Simulation summary

SnZn4Se5 [I-4m2, no. 119] / DFT (r2SCAN) / directionally averaged hole effective mass (harmonic mean) 0.835 m₀
KZn2InSe4 [I222] / DFT (PBEsol) (remark: doubtful) / directionally averaged hole effective mass (harmonic mean) 0.734 m₀
MgAs2O6 [P-31m, no. 162] / AM05 (remark: doubtful) / directionally averaged hole effective mass (harmonic mean) 3.449 m₀
In2MnCdF6 [Fm-3m, no. 225] / DFT (PBEsol) (remark: not the ground state; doubtful) / directionally averaged hole effective mass (harmonic mean) 1.826 m₀
SnHg3ZnTe5 [R3m, no. 160] / DFT (r2SCAN) / directionally averaged hole effective mass (harmonic mean) 0.421 m₀
BaSr4N2O2 [C2/m, no. 12] / hybrid DFT (HSE06) (remark: doubtful) / directionally averaged hole effective mass (harmonic mean) 1.857 m₀
BaCaSbF [P4/nmm] / BEEF-vdW (remark: doubtful) / directionally averaged hole effective mass (harmonic mean) 1.033 m₀
Ag2CuNbTe4 [P-42m, no. 111] / DFT (r2SCAN) / directionally averaged hole effective mass (harmonic mean) 0.596 m₀
IrTaO4 [I4_1md, no. 109] / DFT (PBEsol) / directionally averaged hole effective mass (harmonic mean) 1.131 m₀ / polycrystalline shear modulus in the Voigt-Reuss-Hill approximation 88.61 GPa / VRH-averaged elastic modulus E 239.4 GPa / second-order elastic constant C11 562.1 GPa / second-order elastic constant C12 37.44 GPa
lithium azide (LiN3) [R-3m, no. 166] / mBJ (remark: doubtful) / directionally averaged hole effective mass (harmonic mean) 2.362 m₀
Hg3NBr3 [Pm, no. 6] / DFT (PBEsol) / directionally averaged hole effective mass (harmonic mean) 0.990 m₀ / polycrystalline shear modulus in the Voigt-Reuss-Hill approximation 6.34 GPa / VRH-averaged elastic modulus E 17.74 GPa / ν_H 0.399 / longitudinal sound velocity v_l (polycrystalline) 2.212 km s⁻¹
SrVNO2 [Ima2] / DFT (r2SCAN) / directionally averaged hole effective mass (harmonic mean) 1.297 m₀
Be2LiGaSe4 [I-42m, no. 121] / DFT (PBEsol) / directionally averaged hole effective mass (harmonic mean) 0.405 m₀ / polycrystalline shear modulus in the Voigt-Reuss-Hill approximation 31.27 GPa / VRH-averaged elastic modulus E 79.84 GPa / second-order elastic constant C11 85.58 GPa / second-order elastic constant C12 43.96 GPa
NaMgHgSb [F-43m, no. 216] / DFT (r2SCAN) / directionally averaged hole effective mass (harmonic mean) 0.141 m₀
Cs2Li4Br5Cl [I-42m] / DFT (PBEsol) (remark: doubtful) / directionally averaged hole effective mass (harmonic mean) 1.588 m₀
CsLaTi2O6 [C2/m, no. 12] / DFT (PBEsol) (remark: doubtful) / directionally averaged hole effective mass (harmonic mean) 1.179 m₀
InAl4As4Sb [R3m] / HLE17 / directionally averaged hole effective mass (harmonic mean) 0.280 m₀
HBiS2 [C2/m, no. 12] / HSE06+D3(BJ) / directionally averaged hole effective mass (harmonic mean) 0.229 m₀ / ω_max(Γ) of the simulation cell 2641 cm-1
Al4PAs2Sb [P-4m2, no. 115] / DFT (PBEsol) (remark: doubtful) / directionally averaged hole effective mass (harmonic mean) 0.251 m₀
BeZnTe2 [Pmc2_1, no. 26] / PBEsol+D3(BJ) / directionally averaged hole effective mass (harmonic mean) 0.317 m₀
Li3AsSe3S [Cm, no. 8] / DFT (PBEsol) / directionally averaged hole effective mass (harmonic mean) 0.969 m₀ / polycrystalline shear modulus in the Voigt-Reuss-Hill approximation 8.88 GPa / VRH-averaged elastic modulus E 24.14 GPa / ν_H 0.359 / longitudinal sound velocity v_l (polycrystalline) 3.455 km s⁻¹
Sr5AsP7 [Cm, no. 8] / DFT (r2SCAN) / directionally averaged hole effective mass (harmonic mean) 0.688 m₀
RbCsMgBr4 [I4mm, no. 107] / BLYP (remark: doubtful) / directionally averaged hole effective mass (harmonic mean) 1.576 m₀
Ca2ZnTe3 [P6_322, no. 182] / HSE12 / directionally averaged hole effective mass (harmonic mean) 0.142 m₀ / ω_max(Γ) of the simulation cell 249.1 cm-1